LAK with a full core hole on r2SCAN geometries run on amorphous In-Zn oxide (In:Zn = 5:1), O atom (neighbours Zn at 1.95 Å (which has 5 O), Zn at 2.04 Å (5 O), In at 2.18 Å (5 O), In at 2.24 Å (6 O)), defect-free, quenched sample 5, rearranged to a lower form, 1 eV broadening, energy scale calibrated to ZnO's measured peak (remark: not checked against measurements; a learned potential made the glass) finished: O K-edge absorption cross section at the 1st of 3 peaks = 1.31 Mb, O K-edge XAS intensity at the top of peak 2 of 3 (as a cross section) = 0.85 Mb, peak absorption cross section σ_peak at the oxygen K edge (3rd peak out of 3) = 0.34 Mb
r2SCAN with a full core hole run on a-InGaZnO (In:Ga:Zn = 2:1:3), O atom (of a hydroxyl; neighbours Zn at 2.06 Å (which has 4 O), In at 2.08 Å (5 O), Zn at 2.14 Å (5 O); H at 1.037 Å; 1.04 Å from the defect) at interstitial H (charge +1; as a hydroxyl; nearest metals In at 2.4 Å, Zn at 2.4 Å, Zn at 2.5 Å, Zn at 2.6 Å and Zn at 2.7 Å), 1 eV broadening, energy scale calibrated to ZnO's measured peak (remark: not checked against measurements; a learned potential made the glass) finished: O K-edge absorption cross section at the 1st of 2 peaks = 1.13 Mb, O K-edge XAS intensity at the top of peak 2 of 2 (as a cross section) = 1.30 Mb
r2SCAN with half a core hole run on amorphous indium-gallium oxide (1:2 In:Ga), O atom (neighbours Ga at 1.86 Å (which has 4 O), Ga at 1.89 Å (4 O), In at 2.17 Å (6 O)), defect-free, quenched sample 7, 1 eV broadening, energy scale calibrated to ZnO's measured peak (remark: not checked against measurements; a learned potential made the glass) finished: O K-edge absorption cross section at the 1st of 2 peaks = 1.09 Mb, O K-edge XAS intensity at the top of peak 2 of 2 (as a cross section) = 1.16 Mb
LAK with a full core hole on r2SCAN geometries run on a-InGaZnO (In:Ga:Zn = 1:3:2), O atom (neighbours Zn at 1.91 Å (which has 4 O), Zn at 1.93 Å (4 O), Zn at 2.01 Å (4 O), Ga at 2.23 Å (5 O)), defect-free, quenched sample 5, 1 eV broadening, energy scale calibrated to ZnO's measured peak (remark: not checked against measurements; a learned potential made the glass) finished: O K-edge absorption cross section at the 1st of 2 peaks = 1.27 Mb, O K-edge XAS intensity at the top of peak 2 of 2 (as a cross section) = 0.74 Mb
r2SCAN with half a core hole run on amorphous In-Zn oxide (In:Zn = 1:1), O atom (neighbours In at 2.05 Å (which has 4 O), In at 2.06 Å (5 O), In at 2.15 Å (6 O); 3.3 Å from the defect) at an O vacancy (charge +2; the missing O was bonded to 4 In; nearest metals In at 2.3 Å, In at 2.5 Å, In at 2.7 Å, In at 2.8 Å and Zn at 3.1 Å), 1 eV broadening, energy scale calibrated to ZnO's measured peak (remark: not checked against measurements; a learned potential made the glass; includes a lasting rearrangement of the glass) finished: O K-edge absorption cross section at the 1st of 2 peaks = 1.04 Mb, O K-edge XAS intensity at the top of peak 2 of 2 (as a cross section) = 0.85 Mb
LAK with a full core hole on r2SCAN geometries run on amorphous InGaZnO4 quenched at 270 K/ps, O atom (neighbours In at 2.05 Å (which has 5 O), In at 2.08 Å (6 O), In at 2.12 Å (6 O); 3.73 Å from the defect) at an O vacancy (charge 0; the missing O was bonded to 2 In and 1 Ga; nearest metals Ga at 1.1 Å, In at 2.0 Å, In at 3.0 Å, Zn at 3.2 Å and In at 3.6 Å), 1 eV broadening, energy scale calibrated to ZnO's measured peak (remark: not checked against measurements; a learned potential made the glass; includes a lasting rearrangement of the glass) finished: O K-edge absorption cross section at the 1st of 4 peaks = 0.95 Mb, O K-edge XAS intensity at the top of peak 2 of 4 (as a cross section) = 0.76 Mb, peak absorption cross section σ_peak at the oxygen K edge (3rd peak out of 4) = 0.66 Mb, cross section at the 4th of 4 maxima in the O K-edge XANES = 0.38 Mb
LAK with a full core hole on r2SCAN geometries run on amorphous In-Zn oxide (In:Zn = 1:2), O atom (neighbours Zn at 1.95 Å (which has 4 O), Zn at 2.00 Å (4 O), In at 2.10 Å (5 O), Zn at 2.45 Å (3 O); 3.34 Å from the defect) at an O vacancy (charge 0; the missing O was bonded to 1 In and 2 Zn; nearest metals Zn at 1.6 Å, Zn at 1.6 Å, In at 1.9 Å, Zn at 3.3 Å and Zn at 3.4 Å), 1 eV broadening, energy scale calibrated to ZnO's measured peak (remark: not checked against measurements; a learned potential made the glass) finished: O K-edge absorption cross section at the 1st of 2 peaks = 0.96 Mb, O K-edge XAS intensity at the top of peak 2 of 2 (as a cross section) = 0.97 Mb
r2SCAN with a full core hole run on amorphous indium-gallium oxide (2:1 In:Ga), O atom (neighbours Ga at 1.86 Å (which has 3 O), In at 2.06 Å (5 O), In at 2.11 Å (5 O); 2.39 Å from the defect) at an O vacancy (charge 0; the missing O was bonded to 2 In and 1 Ga; nearest metals Ga at 1.6 Å, In at 1.9 Å, In at 2.6 Å, Ga at 3.1 Å and In at 3.6 Å), 1 eV broadening, energy scale calibrated to ZnO's measured peak (remark: not checked against measurements; a learned potential made the glass) finished: O K-edge absorption cross section at the 1st of 3 peaks = 0.81 Mb, O K-edge XAS intensity at the top of peak 2 of 3 (as a cross section) = 0.89 Mb, peak absorption cross section σ_peak at the oxygen K edge (3rd peak out of 3) = 0.40 Mb